Computed values

Formula  Symmetry  Method  Result
C16H10N2OS  P-1  r²SCAN+rVV10  24 component of the elastic stiffness tensor in Voigt notation 3.7 GPa; 25 component of the elastic stiffness tensor in Voigt notation 1.0 GPa; 26 component of the elastic stiffness tensor in Voigt notation 3.0 GPa; 34 component of the elastic stiffness tensor in Voigt notation 2.2 GPa; 35 component of the elastic stiffness tensor in Voigt notation -2.4 GPa; 36 component of the elastic stiffness tensor in Voigt notation -2.4 GPa
Ca3FeAlZr2SiO12  No. 122  r²SCAN+U  hole effective mass along the c axis 3.1 m_e